Computed values

Formula  System  Functional  Remark  Lowest-energy removal cost among the sites examined, any ligands taken off the surface [eV]
initially bare Si0.5Ge0.5(100), with buckled dimers (p(2×2)), after adsorbing 6.5 HCl per nm²  removal of one surface atom as GeCl4(g), 1.23 nm² surface cell  HSE06//r2SCAN+rVV10  not checked against measurements; a rebuilt layer, which a real surface needn't reach; an upper bound; one random arrangement of the alloy  3.92
initially bare (100) surface of TiN after N→O exchange of 5.6 per nm²  removal of one surface atom as TiO2(g), 0.71 nm² surface cell  RPBE//r2SCAN+rVV10  not checked against measurements; an upper bound  8.23
otherwise bare NiSi(010) slab (Pnma, with b the smallest lattice parameter) carrying 10.6 Cl adatoms per nm²  removal of one surface atom as Ni(g), 1.13 nm² surface cell  RPBE//r2SCAN+rVV10  not checked against measurements; a rebuilt layer, which a real surface needn't reach; an upper bound; the starting surface has a lower form  4.73
H-terminated Si(111) (one H per top Si atom) with 7.8 H per nm² replaced by Cl  removal of one surface atom as SiCl4(g), 1.15 nm² surface cell  rev-vdW-DF2//r2SCAN+rVV10  not checked against measurements; an upper bound; its electronic state is in doubt  6.02
Br-covered Cu(111) at a coverage of 6.1 Br atoms/nm², starting from the clean surface  removal of one surface atom as CuBr(g), 0.66 nm² surface cell  RPBE//r2SCAN+rVV10  not checked against measurements; an upper bound  2.71
O-covered Rh(100) at a coverage of 13.9 O atoms/nm², starting from the clean surface  removal of one surface atom as Rh(g), 1.15 nm² surface cell  rev-vdW-DF2//r2SCAN+rVV10  not checked against measurements; a rebuilt layer, which a real surface needn't reach; an upper bound; its electronic state is in doubt; r2SCAN+rVV10's magnetism here may be an artefact  8.03
rearranged OH-bearing amorphous InGaZnO4 slab with 1.7 F atoms per nm² in place of OH  removal of one surface atom as ZnF2(g), 1.16 nm² surface cell  HSE06//r2SCAN+rVV10  not checked against measurements; an upper bound; one patch of a glass that a learned potential made  4.26
4H-SiC(0001), with one H on each top Si atom, after adsorbing 1.0 O per nm²  removal of one surface atom as SiO(g), 0.98 nm² cell  r2SCAN+rVV10  not checked against measurements; an upper bound; on the hexagonally stacked one of this polytype's two terraces  6.90
restructured a-Si3N4 with NH2 and NH groups after adsorption of 3.4 HCl molecules per nm²  removal of one surface atom as SiCl4(g), 1.16 nm² surface cell  RPBE//r2SCAN+rVV10  not checked against measurements; a rebuilt layer, which a real surface needn't reach; an upper bound; one patch of a glass that a learned potential made  2.49
rearranged form of bare monoclinic HfO2(001), after adsorbing 8.5 HBr per nm²  removal of one surface atom as H2O(g), 1.05 nm² cell  HSE06//r2SCAN+rVV10  not checked against measurements; a rebuilt layer, which a real surface needn't reach; an upper bound  1.40
initially bare Al(110), after adsorbing 1.1 O per nm²  removal of one surface atom as Al(g), 0.90 nm² cell  r2SCAN+rVV10  not checked against measurements; an upper bound  4.24
m-ZrO2(-111), clean before modification, with 5.3 O nm⁻² converted to 2 F each  removal of one surface atom as ZrF4(g), 1.33 nm² surface cell  RPBE//r2SCAN+rVV10  not checked against measurements; an upper bound  1.83
initially bare NiAl(110), after adsorbing 4.3 I per nm²  removal of one surface atom as AlI3(g), 0.92 nm² cell  r2SCAN+rVV10  not checked against measurements; an upper bound  5.29
clean InP(110) surface after uptake of 12.2 H atoms/nm²  removal of one surface atom as InH2(g), 1.47 nm² surface cell  RPBE//r2SCAN+rVV10  not checked against measurements; a rebuilt layer, which a real surface needn't reach; an upper bound  2.88
initially bare Pt(110), after adsorbing 1.1 Cl per nm²  removal of one surface atom as Pt(g), 0.87 nm² cell  rev-vdW-DF2//r2SCAN+rVV10  not checked against measurements; an upper bound; its electronic state is in doubt; r2SCAN+rVV10's magnetism here may be an artefact  5.81
rearranged, initially bare β-Ga2O3(010) with 7.3 O/nm² each replaced by 2 Cl  removal of one surface atom as GaCl3(g), 1.37 nm² surface cell  rev-vdW-DF2//r2SCAN+rVV10  not checked against measurements; a rebuilt layer, which a real surface needn't reach; an upper bound  0.93
rearranged configuration of a-SiO2 with free surface OH after HCl adsorption at 5.5 molecules/nm²  removal of one surface atom as H2O(g), 1.45 nm² surface cell  r2SCAN+rVV10  not checked against measurements; a rebuilt layer, which a real surface needn't reach; an upper bound; one patch of a glass that a learned potential made  0.68
monolayer MoS2, after replacing 8.6 S per nm² by Cl  removal of one surface atom as MoCl5(g), 1.40 nm² cell  RPBE//r2SCAN+rVV10  not checked against measurements; a rebuilt layer, which a real surface needn't reach; an upper bound  4.70
Ge(100) slab with HBr uptake of 0.8 molecules per square nanometre, built from the bare p(2×2) surface with buckled dimers  removal of one surface atom as GeBr(g), 1.28 nm² surface cell  rev-vdW-DF2//r2SCAN+rVV10  not checked against measurements; an upper bound  4.24
initially bare Ru(0001), after adsorbing 11.9 O per nm²  removal of one surface atom as RuO4(g), 0.76 nm² cell  r2SCAN+rVV10  not checked against measurements; an upper bound  8.62
HCl-covered rutile TiO2(110) (5.2 HCl/nm², initially bare)  removal of one surface atom as H2O(g), 1.15 nm² surface cell  rev-vdW-DF2//r2SCAN+rVV10  not checked against measurements; a rebuilt layer, which a real surface needn't reach; an upper bound; sensitive to the slab's thickness  1.10